Simulation summary

Task: estimate the DFT (r2SCAN) result for polar orthorhombic Hf0.5Zr0.5O2 (space group 29) with cation-site Mg at 3.12% and compensating O vacancies on 1.56% of the O sublattice ((111) film, biaxial strain ε = +2%, one quasi-random cation arrangement in a Zr16Hf15MgO63 cell) (remark: not checked against measurements).
Answer: ⟨ε^S⟩, static relative permittivity 26.5, out-of-plane static dielectric constant at fixed strain 24.8, mean high-frequency relative permittivity 4.79, clamped static relative permittivity along a (long axis) 21.3, ε22(0), electronic plus ionic, at fixed strain 28.8 and κ along the polar axis c (static, fixed strain) 29.3

Q: What does hybrid DFT (HSE06) give for an O vacancy (charge +1; the missing O was bonded to 1 Ga and 3 Zn; nearest metals Ga at 1.7 Å, Zn at 2.1 Å, Zn at 2.4 Å, Zn at 2.7 Å and Zn at 3.3 Å) in amorphous In-Ga-Zn oxide (In:Ga:Zn = 1:3:6) (remark: not checked against measurements; a learned potential made the glass)?
A: The excess energy over the mean of the next higher and next lower charge states (positive means never the ground state) is 0.53 eV.